formula; case; method; remark; result
chlorinated α-Al2O3(0001), with 5.1 terminal Cl and 5.1 bridging OH per nm²; "N atom (in C6H18N3Zr; bonded to 2 C and Zr, and to Al of the surface) of the adsorbed product of the step O-H* + Zr(NMe2)4 → O-Zr(NMe2)3* + HNMe2, coverage 0.73 per nm²"; r2SCAN ΔSCF on r2SCAN+rVV10 geometries; "its lab check passed, but had no case like this; the product may have lower forms"; core-level N 1s binding energy (from the vacuum level of the adsorbate-free surface, calibrated to one measured line) 405.82 eV
β-Si3N4(0001) with 6.0 NH2 and 6.0 NH per nm²; "surface N atom (bonded to H and Si, and to Sb of the adsorbate; accepting an H bond from N, donating an H bond to N; level with the adsorbate-free surface's top heavy atom) beside the adsorbed product of the step N-H* + SbCl3 → N-SbCl2* + HCl, coverage 0.67 per nm²"; HSE06 ΔSCF on r2SCAN+rVV10 geometries; "its lab check passed, but had no case like this; the product may have lower forms; less sure, as electrons probably drifted into a level that the hole pulls down"; "core-level N 1s binding energy (from the vacuum level of the adsorbate-free surface, calibrated to one measured line) 401.58 eV; core-level N 1s binding-energy shift (relative to the substrate's own line) 1.14 eV"
clean TiN(100); N atom (bonded to 2 C and Hf) of intact adsorbed Hf(NEtMe)4, coverage 0.56 × 10¹⁴ cm⁻²; r2SCAN ΔSCF on r2SCAN+rVV10 geometries; "its lab check passed, but had no case like this; the hole is probably overscreened in this small cell; a charge-transfer final state, so the main line may lie higher"; "core-level N 1s binding energy (from the Fermi level, calibrated to one measured line) 398.70 eV; core-level N 1s binding-energy shift (relative to the substrate's own line) 1.49 eV; final-state (screening) part of the N 1s shift (relative to the substrate's own line) 1.55 eV"
monoclinic HfO2(-111) hydroxylated to 2.3 bridged and 2.3 terminal OH groups/nm²; "N atom (in C4H12N2Sb; bonded to 2 C and Sb, and to Hf of the surface; one of 2 alike) of the adsorbed product of the step O-H* + Sb(NMe2)3 → O-Sb(NMe2)2* + HNMe2, coverage 0.76 × 10¹⁴ cm⁻²"; PBEsol ΔSCF on r2SCAN+rVV10 geometries; "its lab check passed, but had no case like this; the product may have lower forms; less sure, as electrons probably drifted into a level that the hole pulls down"; core-level N 1s binding energy (from the vacuum level of the adsorbate-free surface, calibrated to one measured line) 404.00 eV